Computed values

gaseous Ru(EtCp)Me(CO)2⁻, doublet, anion of: dicarbonyl(ethylcyclopentadienyl)(methyl)ruthenium; ωB97X-D3(BJ); Hirshfeld spin population on the ethylcyclopentadienyl ligand: 0.14; Hirshfeld spin population on the methyl ligand: 0.01; lowest Hirshfeld spin population on one carbonyl ligand: 0.02; highest Hirshfeld spin population on one carbonyl ligand: 0.51
bare Ru(0001), tetrakis(ethylmethylamido)hafnium adsorbed on a full inhibitor layer of 3-hexyne (bound by hexyne → C6H9* + ½ H2; 3.2 per nm²), less one molecule per cell,, 1.57 nm² cell; r2SCAN+rVV10 (remark: not checked against measurements); molecular adsorption energy (negative if bound): -0.76 eV
orthorhombic Pca2_1 Hf₀.₅Zr₀.₅O₂ with La and Y on 6.25% and 6.25% of the cation sites and compensating V_O on 3.12% of the O sites, zero stress, one Hf₁₄Zr₁₄La₂Y₂O₆₂ SQS supercell, coherent switching path through the t-phase; r2SCAN+rVV10 (remark: not checked against measurements; the tetragonal structure is distorted; the reversed state isn't stable); barrier to reach the tetragonal phase: 28.1 meV per formula unit
reaction GeCl(OH)₃(g) → GeCl(OH)₂(g) + OH(g); r2SCAN-D4//ωB97X-D3(BJ) (remark: not checked against measurements); bond dissociation energy at 0 K: 4.12 eV
amorphous Ga-Zn-O with Ga:Zn = 1:2, Zn atom (bonded to 4 O; 3.68 Å from the defect) at an O vacancy holding two H (charge 0; as two H on metals; the missing O was bonded to 1 Ga and 3 Zn; nearest metals Zn at 1.6 Å, Ga at 1.9 Å, Zn at 1.9 Å, Zn at 3.0 Å and Zn at 3.2 Å); LAK on r2SCAN geometries (remark: such values missed their lab check; a learned potential made the glass); quadrupole coupling C_Q of ⁶⁷Zn: 10.3 MHz
methylated amorphous SiO2 (a model of SiOCH), with 2.8 Si-CH3 and 1.4 OH per nm², reaction O-H* + AlMe3 → O-AlMe2* + CH4 (AlMe3 = trimethylaluminium), 1.45 nm² cell, gas at 10 Pa; transition-state theory on HSE06-D3(BJ)//r2SCAN+rVV10 (remark: r2SCAN+rVV10 missed its lab check on sticking probabilities; one patch of a glass that a learned potential made; the slab may have a lower form); log10 of the net rate per site in s⁻¹, ignoring competing reactions (150 °C): 4.5; log10 of the net rate per site in s⁻¹, ignoring competing reactions (250 °C): 4.4; log10 of the net rate per site in s⁻¹, ignoring competing reactions (350 °C): 4.0; log10 of the net rate per site in s⁻¹, ignoring competing reactions (450 °C): 3.5
NO⁻ formation from Mo(CO)₂(NO) by gas-phase DEA with loss of neutral Mo(CO)₂; r2SCAN-D4//ωB97X-D3(BJ) (remark: not checked against measurements; a ground state's spin is unsure); thermochemical threshold energy at 0 K: 2.88 eV
SiH₂* → SiH* + H* on Si-terminated TiSi(210) (b < c < a); RPBE//rev-vdW-DF2; activation barrier from the adsorbed reactant: 0.63 eV
O_i in amorphous InGaZnO₄ with a low mass density of 5.24 g/cm³, at a site where it rests at charge 0 as a peroxide ion, with O bonded to Ga at 1.99 Å, In at 2.21 Å, and O bonded to Zn at 2.07 Å, In at 2.25 Å, Zn at 2.29 Å; DD-PBE0 (remark: a learned potential made the glass; not checked against measurements, and a related check on crystals missed; one site in one model; includes a lasting rearrangement of the glass); transition level below conduction band (0/-2): 1.64 eV; transition level above valence band (0/-2): 2.10 eV
bimolecular gas-phase abstraction step CH₃ + SiH₂Cl₂ → CH₄ + SiHCl₂; ωB97X-D3(BJ); C-H distance (new bond in the second product): 1.10 Å; C-H Mayer bond order (new bond in the second product): 1.00; Hirshfeld charge on the C in the second product: -0.17 e
amorphous 5:1:6 indium-gallium-zinc oxide, In atom (bonded to 5 O; 2.73 Å from the defect) at interstitial H (charge +1; as a hydroxyl; nearest metals Zn at 2.6 Å, In at 2.7 Å, In at 2.7 Å, In at 2.9 Å and Zn at 2.9 Å); r²SCAN (remark: such values missed their lab check, which had only other elements; a learned potential made the glass); quadrupole coupling C_Q of ¹¹⁵In: -186 MHz; field-gradient asymmetry η: 0.85
aqueous cleavage of the Si-Si bond of SiH(NH2)2-SiH3 (a cluster model of silicon-rich nitride) by OH⁻, plus 3 explicit H2O, etchant conc. 1 M, proceeding associatively; ωB97M-V/C-PCM//B3LYP-D4 (remark: this method missed its lab check); Gibbs energy of the product complex relative to the separated reactants (25 °C): -101.8 kJ/mol
monoclinic HfO₂, La_{Hf}-Hᵢ associate, μ_tot(q = +2) = 2 μB, μ_tot(q = +1) = 1 μB; HISS (remark: the same atoms are lower as another defect; the host itself traps this carrier about as well; this method missed its lab check); transition level above valence band (+2/+1): 0.79 eV; transition level below conduction band (+2/+1): 5.79 eV
gas-phase reaction SiH3Cl → SiH2Cl + H; CCSD(T)//PBE0-D3(BJ); bond dissociation enthalpy at 298 K: 384.9 kJ/mol
multilayer MoS₂ with 4 layers in AbA/BcB/CaC/BcB registry, site letters run upward through the stack, cations lowercase and anions uppercase; LDA (remark: not checked against measurements); spacing between the facing atomic planes of layers 1 and 2 (from the bottom): 2.890 Å; spacing between the facing atomic planes of layers 2 and 3 (from the bottom): 2.895 Å; spacing between the facing atomic planes of layers 3 and 4 (from the bottom): 2.890 Å
single Na atom on free-standing monolayer 1H-MoS₂ with a V_MoS3 vacancy complex (one Mo and three neighbouring S, cut from the upper face); r2SCAN+rVV10 (remark: this method missed its lab check); binding energy (at its deepest site, against the free atom, positive if bound): 2.54 eV; energy relative to the free atom (at the transition state for passing through): -0.80 eV; energy relative to bulk Na (at its deepest site): -1.40 eV; energy relative to bulk Na (at the transition state for passing through): 0.33 eV; energy relative to an adatom on the pristine sheet (at its deepest site): -1.04 eV; energy relative to an adatom on the pristine sheet (at the transition state for passing through): 0.70 eV
2H-MoSe₂, point defect Cuᵢ; HSE06 (remark: a lower state may be missing; this method missed its lab check); highest stable charge: 1 e; lowest stable charge: 0.00 e
Cl-covered Mo(100) at a coverage of 2.5 Cl atoms/nm², starting from the clean surface, reaction HCl(g) → Cl(surface) + 1/2 H2(g), periodic surface cell, 0.79 nm² in area; RPBE//r2SCAN+rVV10 (remark: r2SCAN+rVV10 missed its lab check; r2SCAN+rVV10's magnetism here may be an artefact); mean reaction energy (from zero up to this coverage): -1.96 eV
gas-phase dissociative ionization e⁻ + InCl2(OSiMe3) → InCl2⁺ + OSiMe3 + 2 e⁻; ωB97M-V//ωB97X-D3(BJ) (remark: not checked against measurements); thermochemical threshold energy at 0 K: 11.79 eV
the aqueous cleavage of the Si-O bond of C8H24O4Si4 (SMILES C[Si]1(C)O[Si](C)(C)O[Si:1](C)(C)[O:2][Si](C)(C)O1, between its mapped atoms) by acid hydrolysis with H3O⁺, 3 further explicit waters, etchant at 1 mol/L, associative path; ωB97M-V/SMD//B3LYP-D4 (remark: this method missed its lab check; probably too high, as the hydronium must stay beside the bond); gas-phase electronic part of the Gibbs energy barrier at 25 °C: -43.7 kJ/mol; continuum solvation part of the Gibbs energy barrier at 25 °C: 60.6 kJ/mol; zero-point part of the Gibbs energy barrier at 25 °C: 15.6 kJ/mol; thermal enthalpy part of the Gibbs energy barrier at 25 °C: -4.5 kJ/mol; entropic (-TΔS) part of the Gibbs energy barrier at 25 °C: 67.5 kJ/mol
SiC (P63mc), recoiling Si atom, 4H polytype, on one of the polytype's inequivalent sites, bonded to 4 C, 192-atom cell at 0 K, kicked along [1 -0.01 -0.99 -0.23], 4° from pointing at a bonded neighbour, on a line that passes 0.1 Å from the C atom 1.9 Å ahead; r2SCAN molecular dynamics (remark: not checked against measurements; from the kinematics of one head-on collision with a free atom); minimum H ion energy to give the threshold recoil (for any lasting damage): 147 eV; minimum He ion energy to give the threshold recoil (for any lasting damage): 45.1 eV; minimum B ion energy to give the threshold recoil (for any lasting damage): 24.5 eV; minimum F ion energy to give the threshold recoil (for any lasting damage): 20.5 eV; minimum Ar ion energy to give the threshold recoil (for any lasting damage): 20.3 eV; minimum As ion energy to give the threshold recoil (for any lasting damage): 24.8 eV
RhAl (Pm-3m), F trapped at a vacancy of Al, F next to 8 Rh and 6 Al, including the vacancy's formation, F taken from HF with release of H2, removed Al referred to the pure element; r2SCAN+rVV10 on rescaled r2SCAN geometries (remark: not checked against measurements); solution energy (without zero-point energy): 4.18 eV; solution energy (with zero-point energy from r2SCAN): 4.09 eV
gas-phase ligand exchange MoH2Cp2 + Al(CH3)2Cl → MoHCp2Cl + AlH(CH3)2; ωB97X-D3(BJ); reaction entropy at 298 K and 1 bar: 2.0 J/(mol K); zero-point contribution to the reaction enthalpy: -2.7 kJ/mol
NF₃ on 1L h-BN, free-standing, molecular adsorption, coverage 0.74 nm⁻²; r2SCAN+rVV10; shortest nonbonded distance from adsorbate F to surface B: 3.13 Å; largest change in F-N bond length on adsorption: 0.002 Å